Simulation summary

- C15H19IN2O4S2 (P1): r2SCAN+rVV10 energy above the hull (EAH) 216 meV atom⁻¹, cohesive energy 4.61 eV atom⁻¹, density 1.81 g/cm3, formation enthalpy with spin-orbit coupling -0.225 eV atom⁻¹